Calculated properties

| Compound | Space group | Case | Functional | Result |
|---|---|---|---|---|
| CuPbAsO4 | P-1 | -0.75% biaxial strain in the (001) plane | PBEsol | energy relative to the unstrained cell 0.529 meV/atom; mean in-plane stress, positive in tension -0.648 GPa |
| trigonal Ba3SrTa2O9 | P-3m1 | ε_biax = +2% in the (0001) plane, all other strains zero | r2SCAN | energy relative to the unstrained cell 10.72 meV/atom; mean in-plane stress, positive in tension 5.279 GPa |
| trigonal Ga4B2As3Sb3 | P3m1 | (0001) in-plane biaxial strain of +1% | HSE06 | energy relative to the unstrained cell 1.998 meV/atom; mean in-plane stress, positive in tension 1.384 GPa |
| Ga6P2As3Sb | P-4m2 | +3% biaxial strain in the (001) plane | SevenNet-0 (machine-learned potential) | energy relative to the unstrained cell 10.87 meV/atom; mean in-plane stress, positive in tension 2.418 GPa |
| cubic Si4GeC3 | P-43m | (001) in-plane biaxial strain of +1.6% | PET-MAD-S 1.6 (machine-learned potential) | energy relative to the unstrained cell 6.068 meV/atom; mean in-plane stress, positive in tension 4.830 GPa |
| trigonal HgO | P3_221 | uniaxially strained by +2.4% along [0001] | r2SCAN+D4 | energy relative to the unstrained cell 1.527 meV/atom; uniaxial stress, positive in tension 1.277 GPa |
| Ta2O5 | Cmmm | +1.5% shear strain between [001] and [100] | r2SCAN | energy relative to the unstrained cell 0.654 meV/atom; shear stress 1.014 GPa |
| tetragonal CsRbCaCl4 | I4mm | (001) in-plane biaxial strain of -1.2% | LDA | energy relative to the unstrained cell 1.833 meV/atom; mean in-plane stress, positive in tension -0.813 GPa |